Computed values

With r²SCAN, we obtain for a Zn atom (bonded to 4 O; 3.41 Å from the defect) at an O vacancy (charge 0; the missing O was bonded to 1 In and 2 Zn; nearest metals Zn at 1.4 Å, Zn at 1.7 Å, In at 1.9 Å, Zn at 3.4 Å and Zn at 3.5 Å) in amorphous In-Zn mixed oxide with a molar In-to-Zn ratio of 1:1 (remark: such values missed their lab check; a learned potential made the glass) a QCC C_Q for Zn-67 of 24.7 MHz and an EFG tensor asymmetry of 0.62.

Calculations on a Zn atom (bonded to 5 O; 3.68 Å from the defect) at an O vacancy holding one H (charge -1; as H on metal; the missing O was bonded to 3 Ga and 1 Zn; nearest metals Ga at 1.5 Å, Ga at 1.8 Å, Zn at 2.2 Å, Ga at 2.4 Å and Zn at 3.4 Å) in amorphous oxide with a metal composition of In:Ga:Zn = 1:4:1 with LAK on r2SCAN geometries (remark: such values missed their lab check; a learned potential made the glass; it may ionize in a larger cell; metals trap two of the electrons, and in HSE06 such forms are almost never as stable as charge +1) yield a QCC C_Q for Zn-67 of 18.9 MHz.

Calculations on a Zn atom (bonded to 3 O; 3.52 Å from the defect) at interstitial H (charge -1; as a hydroxyl; nearest metals Zn at 2.3 Å, Zn at 2.4 Å, Zn at 2.4 Å, Zn at 2.7 Å and Ga at 2.9 Å) in amorphous Ga-Zn oxide (Ga:Zn = 1:2) with HSE06 on r2SCAN geometries (remark: such values missed their lab check; a learned potential made the glass; it may ionize in a larger cell; metals trap two of the electrons, and in HSE06 such forms are almost never as stable as charge +1; includes a lasting rearrangement of the glass) yield a QCC C_Q for Zn-67 of 53.4 MHz.

Calculations on a Zn atom (neighbours O at 1.98, 1.99, 1.99 and 2.08 Å; H at 1.83 Å; nearest metal Zn at 2.91 Å; 1.83 Å from the defect) at interstitial H (charge -1; as H on metal; nearest metals Zn at 1.8 Å, In at 1.9 Å, In at 2.3 Å, Zn at 2.8 Å and Zn at 3.2 Å) in amorphous In-Zn oxide (In:Zn = 1:2) with r²SCAN (remark: such values missed their lab check; a learned potential made the glass; usually not the lowest form at this charge; includes a lasting rearrangement of the glass) yield a QCC C_Q for Zn-67 of -13.1 MHz and an EFG tensor asymmetry of 0.67.

Calculations on a Zn atom (bonded to 4 O; to 5 O without the defect; 3.87 Å from the defect) at an O vacancy holding one H (charge +1; as H on metal; the missing O was bonded to 2 In and 2 Zn; nearest metals Zn at 2.0 Å, In at 2.1 Å, In at 2.1 Å, Ga at 3.7 Å and Ga at 3.7 Å) in amorphous oxide with a metal composition of In:Ga:Zn = 5:1:6 with HSE06 on r2SCAN geometries (remark: such values missed their lab check; a learned potential made the glass; includes a lasting rearrangement of the glass) yield a QCC C_Q for Zn-67 of 26.1 MHz.

Calculations on a Zn atom (bonded to 4 O; to 3 O without the defect; 3.92 Å from the defect) at interstitial H (charge +1; as a hydroxyl; nearest metals Ga at 2.4 Å, Zn at 2.5 Å, Ga at 2.6 Å, Ga at 3.0 Å and Ga at 3.1 Å) in amorphous Ga-Zn mixed oxide with a molar Ga-to-Zn ratio of 2:1 with LAK on r2SCAN geometries (remark: such values missed their lab check; a learned potential made the glass) yield a QCC C_Q for Zn-67 of 15.1 MHz.

With r²SCAN, we obtain for a Zn atom (bonded to 4 O; 2.88 Å from the defect) at an O vacancy (charge +2; the missing O was bonded to 2 In and 1 Zn; nearest metals In at 2.2 Å, In at 2.3 Å, Zn at 2.5 Å, Zn at 2.9 Å and Ga at 3.5 Å) in amorphous oxide with a metal composition of In:Ga:Zn = 2:1:2 (remark: such values missed their lab check; a learned potential made the glass; the sign means little, as η is near 1) a QCC C_Q for Zn-67 of 13.1 MHz and an EFG tensor asymmetry of 0.93.

Calculations on a Zn atom (bonded to 5 O; 3.99 Å from the defect) at interstitial H (charge -1; as H on metal; nearest metals Zn at 1.5 Å, Zn at 1.8 Å, Zn at 2.1 Å, Zn at 2.7 Å and Zn at 3.1 Å) in amorphous In-Zn mixed oxide with a molar In-to-Zn ratio of 1:3 with LAK on r2SCAN geometries (remark: such values missed their lab check; a learned potential made the glass; usually not the lowest form at this charge; the sign means little, as η is near 1) yield a QCC C_Q for Zn-67 of 15.0 MHz.

Calculations on a Zn atom (bonded to 4 O; 3.54 Å from the defect) at interstitial H (charge -1; as H on metal; nearest metals Zn at 1.6 Å, Zn at 1.7 Å, Zn at 2.9 Å, Zn at 3.2 Å and Zn at 3.2 Å) in amorphous In-Zn mixed oxide with a molar In-to-Zn ratio of 1:5 with LAK on r2SCAN geometries (remark: such values missed their lab check; a learned potential made the glass; usually not the lowest form at this charge; includes a lasting rearrangement of the glass; the sign means little, as η is near 1) yield a QCC C_Q for Zn-67 of -12.1 MHz.

Calculations on a Zn atom (bonded to 4 O; 3.99 Å from the defect) at interstitial H (charge -1; as a hydroxyl; nearest metals Ga at 2.3 Å, Zn at 2.6 Å, In at 2.7 Å, Ga at 2.8 Å and In at 2.8 Å) in amorphous oxide with a metal composition of In:Ga:Zn = 3:1:2 with r²SCAN (remark: such values missed their lab check; a learned potential made the glass; it may ionize in a larger cell; metals trap two of the electrons, and in HSE06 such forms are almost never as stable as charge +1) yield a QCC C_Q for Zn-67 of 13.9 MHz and an EFG tensor asymmetry of 0.51.

Calculations on a Zn atom (bonded to 5 O; 3.54 Å from the defect) at an O vacancy with one H 2.7 Å away (charge -1; as H on metal; the missing O was bonded to 1 In and 3 Zn; the metals nearest to the vacant site are In at 1.4 Å, Zn at 2.2 Å, Zn at 2.4 Å, Zn at 3.0 Å and In at 3.2 Å) in amorphous InGaZnO4 with r²SCAN (remark: such values missed their lab check; a learned potential made the glass; metals trap two of the electrons, and in HSE06 such forms are almost never as stable as charge +1; includes a lasting rearrangement of the glass; the sign means little, as η is near 1) yield a QCC C_Q for Zn-67 of -7.9 MHz and an EFG tensor asymmetry of 0.96.

With HSE06 on r2SCAN geometries, we obtain for a Zn atom (bonded to 5 O; 3.36 Å from the defect) at an O vacancy (charge +2; the missing O was bonded to 4 Zn; nearest metals Zn at 1.9 Å, Zn at 2.0 Å, Zn at 2.3 Å, Zn at 2.4 Å and Ga at 2.9 Å) in amorphous Ga-Zn mixed oxide with a molar Ga-to-Zn ratio of 1:5 (remark: such values missed their lab check; a learned potential made the glass) a QCC C_Q for Zn-67 of 17.5 MHz.

With HSE06 on r2SCAN geometries, we obtain for a Zn atom (bonded to 4 O; 3.43 Å from the defect) at interstitial H (charge +1; as a hydroxyl; nearest metals Zn at 2.3 Å, In at 2.4 Å, Ga at 2.6 Å, In at 2.6 Å and Ga at 2.8 Å) in amorphous oxide with a metal composition of In:Ga:Zn = 1:2:1 (remark: such values missed their lab check; a learned potential made the glass) a QCC C_Q for Zn-67 of 24.5 MHz.

Calculations on a Zn atom (bonded to 3 O; to 4 O without the defect; 2.49 Å from the defect) at an O vacancy (charge 0; the missing O was bonded to 3 In and 1 Zn; nearest metals In at 1.9 Å, In at 2.2 Å, Zn at 2.5 Å, In at 2.6 Å and Ga at 3.2 Å) in amorphous In-Ga-Zn oxide (In:Ga:Zn = 4:1:1) with HSE06 on r2SCAN geometries (remark: such values missed their lab check; a learned potential made the glass) yield a QCC C_Q for Zn-67 of 54.1 MHz.

With r²SCAN, we obtain for a Zn atom (bonded to 4 O; 3.38 Å from the defect) at an O vacancy with one H 2.1 Å away (charge -1; as H on metal; the missing O was bonded to 1 Ga and 2 Zn; the metals nearest to the vacant site are Ga at 1.5 Å, Zn at 1.6 Å, Zn at 1.9 Å, Ga at 3.3 Å and Zn at 3.4 Å) in amorphous oxide with a metal composition of In:Ga:Zn = 1:1:4 (remark: such values missed their lab check; a learned potential made the glass; it may ionize in a larger cell; metals trap two of the electrons, and in HSE06 such forms are almost never as stable as charge +1) a QCC C_Q for Zn-67 of -19.6 MHz and an EFG tensor asymmetry of 0.35.

Calculations on a Zn atom (bonded to 4 O and 1 H; to 4 O without the defect; 1.80 Å from the defect) at an O vacancy holding one H (charge +1; as H on metal; the missing O was bonded to 2 In and 1 Zn; nearest metals Zn at 1.8 Å, In at 2.1 Å, In at 2.6 Å, In at 3.7 Å and Zn at 3.8 Å) in amorphous In-Zn oxide (In:Zn = 2:1) with HSE06 on r2SCAN geometries (remark: such values missed their lab check; a learned potential made the glass; includes a lasting rearrangement of the glass) yield a QCC C_Q for Zn-67 of 19.8 MHz.

With r²SCAN, we obtain for a Zn atom (bonded to 3 O and 1 H; to 4 O without the defect; 1.81 Å from the defect) at an O vacancy holding two H (charge 0; as two H on metals; the missing O was bonded to 2 Ga and 1 Zn; nearest metals Ga at 1.8 Å, Ga at 2.1 Å, Zn at 2.1 Å, Ga at 3.5 Å and Zn at 3.7 Å) in amorphous Ga-Zn mixed oxide with a molar Ga-to-Zn ratio of 1:1 (remark: such values missed their lab check; a learned potential made the glass) a QCC C_Q for Zn-67 of 24.5 MHz and an EFG tensor asymmetry of 0.24.

Calculations on a Zn atom (bonded to 4 O; 2.81 Å from the defect) at interstitial H (charge +1; as a hydroxyl; nearest metals Ga at 2.4 Å, In at 2.6 Å, In at 2.7 Å, Zn at 2.8 Å and In at 3.0 Å) in amorphous oxide with a metal composition of In:Ga:Zn = 3:1:1 with r²SCAN (remark: such values missed their lab check; a learned potential made the glass) yield a QCC C_Q for Zn-67 of 11.8 MHz and an EFG tensor asymmetry of 0.75.

With HSE06 on r2SCAN geometries, we obtain for a Zn atom (bonded to 4 O; 3.16 Å from the defect) at interstitial H (charge -1; as H on metal; nearest metals Zn at 1.7 Å, In at 2.0 Å, Zn at 2.5 Å, Zn at 3.2 Å and In at 3.3 Å) in amorphous In-Zn mixed oxide with a molar In-to-Zn ratio of 5:1 (remark: such values missed their lab check; a learned potential made the glass; usually not the lowest form at this charge) a QCC C_Q for Zn-67 of -10.7 MHz.

With HSE06 on r2SCAN geometries, we obtain for a Zn atom (bonded to 5 O; to 4 O without the defect; 3.44 Å from the defect) at interstitial H (charge -1; as H on metal; nearest metals Ga at 1.6 Å, In at 1.9 Å, Zn at 2.7 Å, Zn at 3.0 Å and Ga at 3.2 Å) in amorphous oxide with a metal composition of In:Ga:Zn = 2:1:3 (remark: such values missed their lab check; a learned potential made the glass; usually not the lowest form at this charge) a QCC C_Q for Zn-67 of 14.0 MHz.

Calculations on a Zn atom (bonded to 4 O; to 5 O without the defect; 2.49 Å from the defect) at an O vacancy holding two H (charge +2; as one H on metal and a hydroxyl; the missing O was bonded to 3 In and 1 Zn; nearest metals In at 2.2 Å, In at 2.4 Å, Zn at 2.5 Å, In at 3.1 Å and In at 3.2 Å) in amorphous oxide with a metal composition of In:Ga:Zn = 1:3:6 with LAK on r2SCAN geometries (remark: such values missed their lab check; a learned potential made the glass) yield a QCC C_Q for Zn-67 of 21.9 MHz.

With r²SCAN, we obtain for a Zn atom (bonded to 4 O; 2.69 Å from the defect) at an O vacancy (charge +2; the missing O was bonded to 1 In, 1 Ga and 1 Zn; nearest metals In at 2.2 Å, Ga at 2.5 Å, Zn at 2.7 Å, Zn at 2.7 Å and In at 3.5 Å) in amorphous oxide with a metal composition of In:Ga:Zn = 3:2:1 (remark: such values missed their lab check; a learned potential made the glass) a QCC C_Q for Zn-67 of -17.7 MHz and an EFG tensor asymmetry of 0.48.